Computed values

[r2SCAN] Sc5Sn2Ge2 (Cmce): L* value = 72, CIELAB red-green coordinate a* = 2, color parameter b* = 0.00, C* value in CIELAB color space = 2
[r2SCAN] orthorhombic V2Co3Al (Cmmm, no. 65): total magnetic moment per atom = 0.67 μB per atom
[r2SCAN] orthorhombic LaNiAl3 (Pnma, no. 62): ε2^inter(0.5 eV) = 66, ε2^inter(0.75 eV) = 38, ε2^inter(1 eV) = 30, ε2^inter(1.25 eV) = 24, ε2^inter(1.5 eV) = 27, ε2^inter(2 eV) = 22
[r2SCAN+rVV10 shifted to the HSE06 gap] rhombohedral Sr2PI (R-3m, no. 166): refractive index at 589 nm (E ⊥ c) = 2.55, nc(589 nm) = 2.50
[r2SCAN] monoclinic NaNdP4O12 (P21/c, no. 14): B/G ratio = 1.44, vl = 5.35 km/s, transverse elastic wave velocity vt = 3.21 km/s, average sound velocity = 3.55 km/s, Debye temperature θD = 448 K, minimum phonon thermal conductivity = 1.2 W/m-K
[r2SCAN+U] trigonal TlSrUCl6 (P-31c, no. 163): energy separation to the next valence band of the same spin = 0.00 eV, energy separation between the spin-up and spin-down valence-band maxima = 2.49 eV
[r2SCAN] tetragonal RuAgAs (P4/nmm, no. 129): average Bader volume of Ru = 15.4 Å³, average Bader volume of Ag = 18.5 Å³, average Bader volume of As = 16.9 Å³
[r2SCAN+U] Co2GeO3 (P-1): me* = 2.10 m₀